DFT results

Q: What does BLYP give for Cd2SSe (Pmc21) (Pmc21 order with 67% unlike pairs)?
A: The relative energy E_rel (reference: Pm ordering) is -0.968 meV per atom.

Q: What does LDA give for MgCd3Te4 (Cc) (remark: doubtful: it includes the strain energy of another functional's geometry)?
A: The relative energy E_rel (reference: Pm ordering) is -0.146 meV per atom.

Q: What does GGA-PBEsol give for InBPAs (Ima2)?
A: The relative energy E_rel (reference: Pm ordering) is -0.631 meV per atom.

Task: estimate the GGA-PBEsol result for ZnMgO2 (Pmm2) (P-4m2 order).
Answer: relative energy E_rel (reference: Pm ordering) -2.066 meV per atom

Task: estimate the r²SCAN result for NbTa2CN2 (Cm) (Cm order with 56% unlike pairs) (remark: doubtful: it includes the strain energy of another functional's geometry).
Answer: relative energy E_rel (reference: Pm ordering) -2.334 meV per atom